{"formula": "Pd2PbSn3", "sg": "P-4m2", "xc": "r²SCAN", "formation energy [eV per atom]": -0.29}
{"formula": "Li3CrI4Br2", "sg": "C2", "xc": "r2SCAN+rVV10", "remark": "the magnetic order is undecided", "net magnetic moment [μB per atom]": 0.30}
{"formula": "LaCuO(BO3)", "sg": "P-6", "xc": "r²SCAN", "density [g/cm³]": 5.58, "energy above competing phases [meV/atom]": 119, "cohesive energy [eV/atom]": 6.11}
{"formula": "half-Heusler LiMgSb", "sg": "F-43m", "xc": "GGA-PBE", "volume [Å³ per atom]": 24.5}
{"formula": "NaScS2", "sg": "R-3m", "xc": "r2SCANh", "formation energy [eV per atom]": -2.06}
{"formula": "α-V2O5", "sg": "Pmmn", "xc": "GGA-PBEsol", "density [g/cm³]": 3.40, "expt.": "density 3.35 g/cm³ (298 K)"}
{"formula": "Cs5Sc2Ga3S10", "sg": "C2/c", "xc": "HSE", "theoretical band gap [eV]": 3.99}
{"formula": "PtGeSe", "sg": "Pca2_1", "xc": "r2SCANh", "theoretical least direct gap [eV]": 1.61, "density [g/cm³]": 10.44, "expt.": "density 10.57 g/cm³ (X-ray density)"}
{"formula": "BaAl3Ge", "sg": "I4mm", "xc": "r2SCAN+rVV10", "net magnetic moment [μB per atom]": 0.00}
{"formula": "Li5Sr2Ga12", "sg": "R-3m", "xc": "r²SCAN", "formation energy [eV per atom]": -0.34}
{"formula": "Cs2AcSe2", "sg": "R-3m", "case": "compare: mixture", "xc": "BEEF-vdW against the same mixture", "energy in BEEF-vdW above the mixture of its competing phases [meV per atom]": 35}
{"formula": "MnTeO3", "sg": "Pnma", "xc": "r2SCAN+U", "density [g/cm³]": 5.85, "energy above competing phases [meV/atom]": 38}